DFT results

Formula	Space group	System	Method	Surface energy [J/m²]
barium yttrium silver selenide (BaYAgSe3)	Cmcm, No. 63	(0 1 1) facet	r2SCAN	0.46